{"formula": "Er4Os7Ge6", "sg": "Im-3m", "xc": "DFT-r2SCAN", "formation energy per atom [eV/atom]": -0.5}
{"formula": "Fe8Al3", "sg": "R-3m", "xc": "DFT-r2SCAN", "spectral bandwidth of optical hyperbolicity [eV]": 0.00, "C*": 6, "lightness index L*": 79, "a* value": 1, "b* color value (+ yellow, − blue)": 6, "smallest principal value of ħω_p [eV]": 5.58}
{"formula": "Bi2(SeO3)2(SeO4)", "sg": "C2/c", "xc": "G0W0 from r2SCAN", "minimum vertical gap from one-shot GW before the excitonic correction [eV]": 5.82}
{"formula": "BaSrNiWO6", "sg": "F-43m", "case": "temperature: 300, mass of: O, mass: 4.0", "xc": "Boltzmann equation in r2SCAN+U, with O's mass set to 4", "remark": "without scattering by spins", "κph along b (300 K, Peierls–Boltzmann equation, r²SCAN+U, mass substitution on one element) [W m-1 K-1]": 3.97, "κL along c at room temperature (r2SCAN+U BTE, modified mass for one element) [W m-1 K-1]": 3.97}